Calculated properties

formula; space group; case; method; remark; result
α-cristobalite SiO₂(101) surface with 4.9 single silanol groups/nm²; -; "reaction O-SiH2(NEt2)* + NH2 → O-SiH(NEt2)* + NH3 (hydrogen abstraction by a radical; following O-H* + SiH2(NEt2)2 → O-SiH2(NEt2)* + HNEt2; the grafted Si is bonded to one O of the surface), 1.63 nm² cell"; RPBE//r2SCAN+rVV10; "not checked against measurements; depends by tenths of an eV on whether the radical is hydrogen-bonded; depends on whether the radical takes a hydrogen bond"; "Ea (from the adsorbed state) 0.03 eV; barrier height measured from the separated reactants -0.08 eV; reverse energy barrier from the product state before desorption 0.99 eV; overall energy barrier including desorption (largest rise from any state to a subsequent one) 0.21 eV"
uncovered W(110) vs. NH₂/NH-terminated amorphous Si₃N₄ (4.3 and 4.3 per nm² respectively); -; initial uptake of (tert-butylimido)tris(dimethylamido)tantalum with no inhibitor, precursor at 10 Pa; transition-state theory on rev-vdW-DF2//r2SCAN+rVV10 (no better than guessing on published processes); "this method missed its lab check on sticking probabilities; first steps on ideal surfaces, not a film's selectivity; one patch of a glass that a learned potential made; the slab has a lower form; this approach missed its lab check on selectivity; uptake on W(110) may be too high"; "log10 of the ratio of the uptake rate on W(110) to that on Si₃N₄ at 150 °C 3.4; log10 of the ratio of the uptake rate on W(110) to that on Si₃N₄ at 250 °C 4.3; log10 of the ratio of the uptake rate on W(110) to that on Si₃N₄ at 350 °C 4.9"
bixbyite In2O3; Ia-3; F on O's site next to N on O's site, charge +1, spin 1/2, about C1 symmetry, nucleus: In with 1 N at 2.11 Å, 4 O at 2.16 to 2.19 Å and 1 F at 2.28 Å, 2.11 Å from the atom with the most spin; DFT-HSE06; the isotropic part lacks core polarization; "¹¹⁵In hyperfine A-tensor eigenvalue with the smallest absolute value -224 MHz; intermediate-magnitude principal value of the ¹¹⁵In hyperfine tensor -228 MHz; A(¹¹⁵In) principal value (largest in magnitude) -236 MHz"
hydrogenated amorphous silicon carbonitride (SiCN:H) with 39% H (modelled as Si36N22C28H54); -; one triplet O2 molecule, at one cell's bottleneck, centred 1.9 Å from the nearest atom of the undisturbed glass, closest contact O to H 2.30 Å, at the transition state; r2SCAN+rVV10; "the glass is a bond-switching model; the search can miss sites where the gas takes an electron or reacts"; "net molecular charge (Bader) -0.04 e; retained fraction of the free molecule's spin moment, m/m_free 0.98; bond distance within the molecule 1.225 angstrom; maximum displacement magnitude among the glass matrix atoms 0.86 angstrom; distortion energy of the glass matrix 0.12 eV"
HCOO adsorbed on Ru(0001) precovered with 1.3 (EtCp) per nm²; -; 1.59 nm² cell; rev-vdW-DF2; "this method missed its lab check on clean surfaces; the clean surface's cell may differ in width"; weakening of adsorption relative to the clean surface (positive if weaker) -0.08 eV
amorphous In-Ga-Zn oxide (In:Ga:Zn = 1:1:4); -; "O atom (bonded to 1 In and 3 Zn; 2.58 Å from the defect) at an O vacancy holding one H (charge +1; as H on metal; the missing O was bonded to 1 In and 3 Zn; nearest metals Zn at 1.9 Å, Zn at 1.9 Å, Zn at 1.9 Å, In at 2.4 Å and Zn at 3.4 Å)"; DFT-r2SCAN; "not checked against measurements; a learned potential made the glass; without the cell's charged background, about 0.2 eV higher per unit of positive charge; with the core hole its sign may differ"; "O 1s binding energy shift in the initial-state approximation, relative to the O mean in the pristine film 0.37 eV; change in the atom's initial-state O 1s binding energy on introducing the defect 0.42 eV"
gaseous [Cu(OMe)]2; -; -; PBE0-D3(BJ); -; "minimum Cu-O distance from the central atom to a ligand 1.758 angstrom; d_max(Cu-O), center to ligand 1.878 angstrom; intrinsic atomic orbital (IAO) charge of the central Cu atom 0.60 e; q(Cu) of the central atom from Bader analysis 0.56 e; internuclear distance between the central atoms 2.391 angstrom"
antipolar orthorhombic (Pbca) ZrO2 with Ge on 6.25% of the cation sites, with the dopants filling adjacent cation planes in turn, normal to the polar phase's b axis; -; stress-free, Zr30Ge2O64 cell; r2SCAN+rVV10; -; "effective coordination of Ge atoms 5.8; mean bond length around Ge 1.939 angstrom; effective coordination of Zr atoms 6.8; mean bond length around Zr 2.146 angstrom; effective coordination of O atoms 3.3; mean bond length around O 2.127 angstrom"
AlN; P63mc; wurtzite structure, in shear on (10-11) along [-12-10], other stresses relaxed; DFT-PBEsol; -; "Cauchy shear stress at 21% shear strain 19.1 GPa; Cauchy shear stress at 23.6% shear strain 19.6 GPa; Cauchy shear stress at 24.5% shear strain 19.6 GPa; Cauchy shear stress at 26.2% shear strain 19.0 GPa; Cauchy shear stress at 28% shear strain 16.8 GPa"
free pair of neutral hydrogen and fluorine atoms; -; lowest electronic state found, relative to the separate atoms; scalar-relativistic MP2; not checked against measurements; "energy relative to the separated atoms at R = 0.05 Å 1930.2 eV; energy relative to the separated atoms at R = 0.07 Å 1246.0 eV; energy relative to the separated atoms at R = 0.1 Å 759.5 eV; energy relative to the separated atoms at R = 0.125 Å 544.3 eV; energy relative to the separated atoms at R = 0.15 Å 406.3 eV; energy relative to the separated atoms at R = 0.2 Å 241.6 eV"
antipolar Pbca-Hf₀.₅Zr₀.₅O₂ with 25% of the host cations replaced by titanium; -; stress-free, one quasi-random Hf12Zr12Ti8O64 cell; r2SCAN+rVV10; -; "mean atomic charge of Ti from Bader analysis 2.35 e; mean atomic charge of Hf from Bader analysis 2.73 e; mean atomic charge of Zr from Bader analysis 2.69 e; mean atomic charge of O from Bader analysis -1.31 e"
charge-compensated Y/Si co-doped polar orthorhombic HfO₂ (Pca2_1) with Y on 12.5% and Si on 6.25% of cation sites and vacancies on 3.12% of O sites; -; stress-free, one quasi-random Hf26Y4Si2O62 cell; DFT-r2SCAN; "not checked against measurements; the polar phase is strongly distorted"; "K_VRH 134 GPa; arithmetic mean of the Voigt and Reuss shear moduli 72 GPa"